HSE06 ΔSCF on r²SCAN geometries run on alpha-quartz SiO2 [P3221], Ge on Si's site next to N on O's site, charge -1, atom: O with 1 Si at 1.60 Å and 1 Ge at 1.79 Å, 1.8 Å from the defect (remark: such values missed their lab check) finished: O 1s core-level binding energy shift from the defect-free crystal = -1.77 eV
HSE06 ΔSCF on r²SCAN+rVV10 geometries run on surface-hydroxylated m-HfO2(-111) (2.3 OH_t and 2.3 OH_br per nm²), O atom (in C9H17HfN2O3; bonded to O and C) of the adsorbed product of the step O-Hf(C5H5)(NMe2)2* + O3 → O-Hf(C5H5)(NMe2)(NMeCH2-OOOH)* (earlier: HfCp(NMe2)3 binds at O-H and loses NMe2 as HNMe2), θ = 0.76 nm⁻² (remark: not checked against measurements; the product may have lower forms; less sure, as electrons probably drifted into a level that the hole pulls down) finished: chemical shift ΔE_b of the oxygen 1s binding energy relative to oxygen bonded to oxygen in O3 vapour = -2.92 eV
HSE06 ΔSCF on r²SCAN geometries run on HZO [Pc], vacancy-H pair (v_{Zr}–H_{i}), polar orthorhombic phase, Hf and Zr in alternate (001) planes, charge -1, atom: O with 1 O at 1.49 Å, 1 Zr at 2.14 Å and 2 Hf at 2.22 to 2.80 Å, 2.1 Å from the defect (remark: such values missed their lab check) finished: O 1s binding energy shift with respect to the corresponding site in the pristine bulk = 2.01 eV, O 1s XPS chemical shift vs. the mean of all oxygen sites in the defect-free crystal = 1.78 eV
PBEsol ΔSCF on r²SCAN geometries run on metal-insulator-metal stack (amorphous HfO2, W(110) electrodes, O excess of 6.2 atoms/nm²), O atom (bonded to 2 W at 2.15 to 2.16 Å and 2 Hf at 2.21 to 2.35 Å; 1.6 Å into the amorphous HfO2 from the electrode's outer plane) in a stack (remark: atoms' shifts narrowly missed their lab check; one small model of the interface; the stack has a lower, rebuilt form; the shift's zero is unsure by a few tenths of an eV) finished: O 1s core-level shift with respect to the mean binding energy in a-HfO2 3–5.5 Å from the metal = -0.33 eV, O 1s core-level shift in the initial-state approximation with respect to the mean line in the amorphous HfO2 between 3 and 5.5 Å from the metal = 0.38 eV, O 1s binding-energy shift due to final-state effects (reference: average line in amorphous HfO2, 3 to 5.5 Å from the metal) = -0.71 eV
r²SCAN ΔSCF run on amorphous InGaZnO4 of low density (4.75 g/cm³), O atom (neighbours Ga at 1.82 Å (which has 4 O), Zn at 1.88 Å (3 O), In at 2.54 Å (4 O); 3.37 Å from the defect) at an O vacancy (charge 0; the missing O was bonded to 2 In and 1 Ga; nearest metals In at 1.5 Å, Ga at 1.9 Å, Zn at 3.0 Å, In at 3.1 Å and Ga at 3.4 Å) (remark: not checked against measurements; a learned potential made the glass; includes a lasting rearrangement of the glass) finished: E_B(O 1s) − ⟨E_B(O 1s, defect-free film)⟩ = -0.52 eV
r²SCAN ΔSCF on HSE06 geometries run on HfO2/SiO2 on Si(110), O atom (bonded to 1 H at 0.97 Å and 2 Hf at 2.08 to 2.10 Å; bonded to the added H; 1.6 Å into the amorphous HfO2 from the SiO2/HfO2 interface nearest the channel's lower face) at interstitial H (charge +1; 1.0 Å into the amorphous HfO2 from the SiO2/HfO2 interface nearest the channel's lower face) in a stack (remark: atoms' shifts narrowly missed their lab check; one small model of the interface; includes this model's interface dipole) finished: O 1s core-level shift (CLS) referenced to the mean binding energy within the a-SiO2 on the channel's upper side in the absence of the defect = 0.49 eV
RPBE ΔSCF on r²SCAN+rVV10 geometries run on adsorbate-free Co(0001), O atom (bonded to 3 Co of the surface) of reacted N2O (split into N2 (on Co) and O (on Co)), θ = 1.19 nm⁻² (remark: not checked against measurements; other products may be lower) finished: BE(O 1s) + Φ(adsorbate-free surface) − BE(O 1s, O bonded to N in N2O gas) = -7.37 eV
r²SCAN ΔSCF on HSE06 geometries run on bilayer of a-HfO2 on top of a-SiO2, O atom (bonded to 2 Si at 1.62 to 1.69 Å and 1 Hf at 2.40 Å; 2.5 Å from the defect's centre; 0.8 Å into the amorphous SiO2 from the interface) at an O vacancy with added F (charge +1; 0.1 Å into the amorphous HfO2 from the interface) in a stack (remark: atoms' shifts narrowly missed their lab check; one small model of the interface) finished: O 1s core-level shift (CLS) referenced to the same atom in the defect-free cell = 0.73 eV
PBEsol ΔSCF on r²SCAN+rVV10 geometries run on bare (110) face of NiAl, O atom (bonded to 2 Al and Ni of the surface) of reacted CO2 (split into O (on Al and Ni) and CO (on Ni)), θ = 1.08 nm⁻² (remark: not checked against measurements; other products may be lower) finished: BE(O 1s) + Φ(adsorbate-free surface) − BE(O 1s, O bonded to C in CO2 gas) = -6.65 eV
r²SCAN ΔSCF on HSE06 geometries run on Si4O5N2/Si(001), O atom (bonded to 3 Si at 1.76 to 1.79 Å; 2.5 Å from the defect's centre; 2.3 Å into the Si from the interface) at interstitial H (charge +1; 0.9 Å into the Si from the interface) in a stack (remark: atoms' shifts narrowly missed their lab check; one small model of the interface; includes this model's interface dipole) finished: O 1s chemical shift from the average binding energy in the bulk-like region of the amorphous Si4O5N2 in the absence of the defect = 0.71 eV
RPBE ΔSCF on r²SCAN+rVV10 geometries run on adsorbate-free Ru(0001), O atom (bonded to C, and to Ru of the surface; accepting an H bond from O) of intact adsorbed hexafluoroacetylacetone (enol), θ = 0.99 nm⁻² (remark: not checked against measurements) finished: core-level O 1s binding-energy shift (relative to O bonded to C in gaseous Hhfac, after adding the adsorbate-free surface's work function) = -3.32 eV
HSE06 ΔSCF on r²SCAN geometries run on bixbyite indium oxide [Ia-3], O self-interstitial (O_{i}), charge 0, atom: O with 1 O at 1.50 Å and 2 In at 2.09 to 2.16 Å, part of the defect (remark: such values missed their lab check) finished: O 1s core-level binding energy shift from the defect-free crystal = 1.81 eV
r²SCAN ΔSCF run on amorphous ternary oxide containing indium and gallium in a mole ratio of 1 to 2, O atom (of those within 4 Å) whose 1s level changes most at an O vacancy holding one H (charge -1; with two electrons trapped on metals) (remark: not checked against measurements; a learned potential made the glass; without the cell's charged background, about 0.2 eV higher per unit of positive charge; some sites may ionize in a larger cell; most sites are probably less stable than at charge +1) finished: ΔE_B(O 1s) relative to the O average in the defect-free film (mean of 5 sites) = -0.40 eV, lowest of 5 site-resolved oxygen 1s binding-energy shifts, with the oxygen mean in the defect-free film taken as zero = -1.14 eV, maximum ΔE_B(O 1s) over 5 sites, referenced to the mean for O in the defect-free film = 0.05 eV
PBEsol ΔSCF on HSE06 geometries run on bilayer of a-La2O3 on top of a-HfO2, O atom (bonded to 4 La at 2.32 to 2.63 Å; 5.8 Å into the amorphous La2O3 from the interface) in a stack (remark: atoms' shifts narrowly missed their lab check; one small model of the interface) finished: O 1s CLS vs. mean BE inside a-La2O3 = 0.07 eV, initial-state O 1s core-level shift with respect to the average line position inside the a-La2O3 = 0.05 eV, ΔBE(O 1s) from final-state screening (vs. a-La2O3 interior average) = 0.02 eV
RPBE ΔSCF on r²SCAN+rVV10 geometries run on adsorbate-free Ir(111), O atom (bonded to 3 Ir of the surface; accepting an H bond from O) of reacted H2O2 (split into H2O (on Ir) and O (on Ir)), θ = 0.98 nm⁻² (remark: not checked against measurements; other products may be lower) finished: O 1s CLS (ref. O bonded to H and O in gaseous H2O2, work function of the adsorbate-free surface added) = -5.02 eV
HSE06 ΔSCF run on Al2O3 on Al0.25Ga0.75N(0001), O atom (bonded to 3 Al at 1.84 to 1.90 Å; 3.0 Å from the defect's centre; 5.3 Å into the amorphous Al2O3 from the interface at the Ga face (0001) of Al0.25Ga0.75N) at an O vacancy (charge 0; 4.8 Å into the amorphous Al2O3 from the interface at the Ga face (0001) of Al0.25Ga0.75N) in a stack (remark: atoms' shifts narrowly missed their lab check; one small model of the interface; the glass has partly ordered; atoms move off their sites) finished: O 1s core-level shift (CLS) referenced to the same atom in the defect-free cell = -0.35 eV
RPBE ΔSCF on r²SCAN+rVV10 geometries run on bare (100) face of TiN, O atom (bonded to H and C, and to Ti of the surface) of intact adsorbed tBuCOOH, θ = 0.86 nm⁻² (remark: not checked against measurements; at best metastable, as a reacted form is lower) finished: core-level O 1s binding-energy shift (relative to O bonded to H and C in gaseous tBuCOOH, after adding the adsorbate-free surface's work function) = -4.01 eV
LAK ΔSCF on r²SCAN geometries run on amorphous ternary oxide containing indium and zinc in a mole ratio of 1 to 1, O atom (neighbours Zn at 2.01 Å (which has 4 O), In at 2.12 Å (5 O), In at 2.24 Å (5 O)), pristine, quenched model 1 (remark: not checked against measurements; a learned potential made the glass) finished: E_B(O 1s) − ⟨E_B(O 1s, defect-free film)⟩ = -0.06 eV
r²SCAN ΔSCF run on metal-insulator-metal stack (amorphous SiO2, Ru(0001) electrodes, O excess of 1.1 atoms/nm²), O atom (bonded to 2 Si at 1.59 to 1.62 Å with an angle of 161°; 5.0 Å into the amorphous SiO2 from the electrode's outer plane) in a stack (remark: atoms' shifts narrowly missed their lab check; one small model of the interface; the shift's zero is unsure by a few tenths of an eV) finished: O 1s core-level shift with respect to the mean binding energy in a-SiO2 3–5.5 Å from the metal = 0.66 eV
HSE06 ΔSCF on r²SCAN geometries run on amorphous ternary oxide containing indium and zinc in a mole ratio of 1 to 5, O atom (neighbours Zn at 1.95 Å (which has 4 O), Zn at 1.96 Å (4 O), Zn at 1.98 Å (4 O), Zn at 2.04 Å (4 O)), pristine, quenched model 1 (remark: not checked against measurements; a learned potential made the glass) finished: E_B(O 1s) − ⟨E_B(O 1s, defect-free film)⟩ = 0.25 eV
r²SCAN ΔSCF run on amorphous Ga2O3 (a-Ga2O3), O atom (neighbours Ga at 1.84 Å (which has 4 O), Ga at 1.87 Å (4 O), Ga at 2.01 Å (5 O)), pristine, quenched model 4 (remark: not checked against measurements; a learned potential made the glass) finished: E_B(O 1s) − ⟨E_B(O 1s, defect-free film)⟩ = 0.15 eV
LAK ΔSCF on r²SCAN geometries run on amorphous phase of In-Ga-Zn-O with 1:3:6 cation stoichiometry, O atom (neighbours Ga at 1.85 Å (which has 4 O), Ga at 1.85 Å (4 O), Zn at 2.02 Å (3 O); 3.46 Å from the defect) at an O vacancy (charge 0; the missing O was bonded to 1 Ga and 2 Zn; nearest metals Ga at 1.5 Å, Zn at 1.6 Å, Zn at 2.6 Å, Ga at 2.9 Å and Zn at 3.7 Å) (remark: not checked against measurements; a learned potential made the glass; includes a lasting rearrangement of the glass) finished: E_B(O 1s) − ⟨E_B(O 1s, defect-free film)⟩ = -0.20 eV
r²SCAN ΔSCF run on amorphous phase of In-Ga-Zn-O with 4:2:3 cation stoichiometry, O atom (neighbours Ga at 1.96 Å (which has 5 O), Ga at 2.10 Å (5 O), In at 2.22 Å (6 O)), pristine, quenched model 1 (remark: not checked against measurements; a learned potential made the glass) finished: E_B(O 1s) − ⟨E_B(O 1s, defect-free film)⟩ = -0.37 eV
HSE06 ΔSCF on r²SCAN geometries run on amorphous phase of In-Ga-Zn-O with 2:1:1 cation stoichiometry, O atom (neighbours Zn at 1.87 Å (which has 4 O), Ga at 1.95 Å (5 O), Zn at 2.07 Å (4 O), In at 2.28 Å (5 O); 2.17 Å from the defect) at an O vacancy (charge +2; the missing O was bonded to 1 In, 1 Ga and 2 Zn; nearest metals Zn at 1.9 Å, Ga at 2.0 Å, In at 2.0 Å, Zn at 2.7 Å and Zn at 3.7 Å) (remark: not checked against measurements; a learned potential made the glass; includes a lasting rearrangement of the glass; without the cell's charged background, about 0.2 eV higher per unit of positive charge) finished: E_B(O 1s) − ⟨E_B(O 1s, defect-free film)⟩ = 0.32 eV